At the hybrid DFT (HSE06) level, zinc at the tin position in rutile stannic oxide (charge +2, spin 2, about C2v symmetry, nucleus: Zn with 4 O at 1.93 to 2.08 Å, part of the defect, 2.33 Å from the atom with the most spin) (remark: a lower, rearranged state exists; the isotropic part lacks core polarization) shows a zinc-67 hyperfine interaction along the principal axis of weakest coupling of -7.58 MHz, a middle ⁶⁷Zn A-tensor principal value (ordered by magnitude) of -9.77 MHz and a ⁶⁷Zn principal hyperfine coupling constant (largest in magnitude) of -9.89 MHz.
According to hybrid DFT (HSE06), Si on Ga's site next to Zn on Ga's site in beta-Ga2O3 (C2/m) (charge +1, spin 1/2, on the Ga site with 4 O at a mean 1.84 Å and the Ga site with 4 O at a mean 1.84 Å, about C1 symmetry, nucleus: Zn with 4 O at 1.88 to 2.02 Å, part of the defect, 2.02 Å from the atom with the most spin) (remark: the isotropic part lacks core polarization) has a zinc-67 hyperfine interaction along the principal axis of weakest coupling of -10.6 MHz, a middle ⁶⁷Zn A-tensor principal value (ordered by magnitude) of -11.2 MHz and a ⁶⁷Zn principal hyperfine coupling constant (largest in magnitude) of -14.3 MHz.